First-principles data

| crystal | symmetry | case | functional | result | observed |
|---|---|---|---|---|---|
| Be2SnSiP4 | P-4m2 | temperature: 300, grain: 20 | DFT (r2SCAN) | lattice thermal conductivity in its best direction at 300 K by the Boltzmann equation in r2SCAN 67.97 W/(m K); mean lattice thermal conductivity with one isotope of each element at 300 K by the Boltzmann equation in r2SCAN 57.61 W/(m K); share of the heat-carrying phonons' scattering that is by four-phonon collisions at 300 K by the Boltzmann equation in r2SCAN 5.3 %; free path beyond which half of the heat is carried at 300 K by the Boltzmann equation in r2SCAN 130.4 nm; lattice thermal conductivity along a at 300 K by the Boltzmann equation in r2SCAN 67.97 W/(m K); lattice thermal conductivity along b at 300 K by the Boltzmann equation in r2SCAN 67.97 W/(m K) | - |
| MgCdCl4 | R-3m | temperature: 300 | r2SCAN+rVV10 | lattice thermal conductivity in its best direction at 300 K by the Boltzmann equation in r2SCAN 4.94 W/(m K); mean lattice thermal conductivity with one isotope of each element at 300 K by the Boltzmann equation in r2SCAN 3.55 W/(m K); share of the heat-carrying phonons' scattering that is by four-phonon collisions at 300 K by the Boltzmann equation in r2SCAN 10.0 %; free path beyond which half of the heat is carried at 300 K by the Boltzmann equation in r2SCAN 11.0 nm; lattice thermal conductivity along a at 300 K by the Boltzmann equation in r2SCAN 4.94 W/(m K); lattice thermal conductivity along b at 300 K by the Boltzmann equation in r2SCAN 4.94 W/(m K) | - |
| B3 zinc monoxide | - | temperature: 300 | DFT (r2SCAN) | lattice thermal conductivity in its best direction at 300 K by the Boltzmann equation in r2SCAN 53.00 W/(m K); mean lattice thermal conductivity with one isotope of each element at 300 K by the Boltzmann equation in r2SCAN 59.53 W/(m K); share of the heat-carrying phonons' scattering that is by four-phonon collisions at 300 K by the Boltzmann equation in r2SCAN 13.8 %; free path beyond which half of the heat is carried at 300 K by the Boltzmann equation in r2SCAN 122.4 nm; lattice thermal conductivity along a at 300 K by the Boltzmann equation in r2SCAN 53.00 W/(m K); lattice thermal conductivity along b at 300 K by the Boltzmann equation in r2SCAN 53.00 W/(m K) | ZnO (wurtzite, P63mc): thermal conductivity = 60 W/(m K) (in the basal plane) |
| BeGaBSe4 | I-4 | temperature: 300 | r2SCAN+rVV10 | lattice thermal conductivity in its best direction at 300 K by the Boltzmann equation in r2SCAN 19.95 W/(m K); mean lattice thermal conductivity with one isotope of each element at 300 K by the Boltzmann equation in r2SCAN 16.59 W/(m K); share of the heat-carrying phonons' scattering that is by four-phonon collisions at 300 K by the Boltzmann equation in r2SCAN 3.6 %; free path beyond which half of the heat is carried at 300 K by the Boltzmann equation in r2SCAN 134.9 nm; lattice thermal conductivity along a at 300 K by the Boltzmann equation in r2SCAN 13.61 W/(m K); lattice thermal conductivity along b at 300 K by the Boltzmann equation in r2SCAN 13.61 W/(m K) | - |
| orthorhombic Al2Si2O7 | Fdd2, No. 43 | - | DFT (r2SCAN) | lattice thermal conductivity in its best direction at 300 K by the Boltzmann equation in r2SCAN 26.04 W/(m K) | - |
| trigonal Cd3Te2S | P3m1, No. 156 | - | r2SCAN+rVV10 | lattice thermal conductivity in its best direction at 300 K by the Boltzmann equation in r2SCAN 3.25 W/(m K) | - |
| monoclinic Rb3Cd7TlIn3Sb13 | Cm, No. 8 | temperature: 300 | r2SCAN+rVV10 | lattice thermal conductivity in its best direction at 300 K by the Boltzmann equation in r2SCAN 0.36 W/(m K); mean lattice thermal conductivity with one isotope of each element at 300 K by the Boltzmann equation in r2SCAN 0.35 W/(m K); share of the heat-carrying phonons' scattering that is by four-phonon collisions at 300 K by the Boltzmann equation in r2SCAN 15.4 %; free path beyond which half of the heat is carried at 300 K by the Boltzmann equation in r2SCAN 5.0 nm; lattice thermal conductivity along a at 300 K by the Boltzmann equation in r2SCAN 0.33 W/(m K); lattice thermal conductivity along b at 300 K by the Boltzmann equation in r2SCAN 0.36 W/(m K) | - |
| rhombohedral ordered Sr0.5Ca0.5O | R-3m, No. 166 | temperature: 300, grain: 20 | DFT (r2SCAN) | lattice thermal conductivity in its best direction at 300 K by the Boltzmann equation in r2SCAN 8.60 W/(m K); mean lattice thermal conductivity with one isotope of each element at 300 K by the Boltzmann equation in r2SCAN 8.57 W/(m K); share of the heat-carrying phonons' scattering that is by four-phonon collisions at 300 K by the Boltzmann equation in r2SCAN 6.9 %; free path beyond which half of the heat is carried at 300 K by the Boltzmann equation in r2SCAN 32.5 nm; lattice thermal conductivity along a at 300 K by the Boltzmann equation in r2SCAN 8.60 W/(m K); lattice thermal conductivity along b at 300 K by the Boltzmann equation in r2SCAN 8.60 W/(m K) | - |